DFT results

At the r2SCAN level, NaSr4SnSe2S2 (P-42m) shows a bulk modulus of 40 GPa. At the r2SCAN+rVV10 level, BeCu2SiS4 (I-4, #82) shows an elastic shear modulus of 48 GPa and an E-modulus of 123 GPa. At the r2SCAN level, Gd8Si4O19 (P1, #1) shows an atomic volume of 13.3 A^3/atom. According to PBEsol, V5Se8 (P-1, #2) has a formation energy per atom of -0.76 eV/atom.